Computed values

Compound, System, Functional, Remark, C_Q(¹⁷O) [MHz]
amorphous InGaZnO4 of low density (5.24 g/cm³), "O atom (bonded to 2 In and 1 Ga; to 1 In and 2 Ga without the defect; 1.96 Å from the defect) at an O vacancy (charge +2; the missing O was bonded to 2 In, 1 Ga and 1 Zn; nearest metals Zn at 1.9 Å, Ga at 2.0 Å, In at 2.3 Å, In at 3.1 Å and In at 3.6 Å)", LAK on r²SCAN geometries, such values missed their lab check; a learned potential made the glass; includes a lasting rearrangement of the glass, 4.00